CdZn3SSe3 [R3m] / DFT (PBEsol) / mean electron effective mass 0.09 electron masses
SrHfS6, sheet / DFT (PBE) / mean distance to the nearest neighbour 2.642 Å / height between the outermost atoms 8.489 Å / lattice constant a 3.660 Å / mean distance from the S site to its first shell of neighbours 2.840 Å
InGaP2 [P3m1], +2% uniaxial strain along [0001] / GW (G0W0@PBE) / theoretical band gap 1.21 eV [measured: unstrained Ga0.5In0.5P (alloy, F-43m): band gap = 1.98 eV]
Ta2WCo9 [R3m], -0.75% strain applied along the [11-20] axis / DFT (PBEsol) / density of states within about 0.4 eV of the Fermi level 0.969 states/eV per atom / energy relative to the unstrained cell 0.841 meV/atom / uniaxial stress, positive in tension -3.066 GPa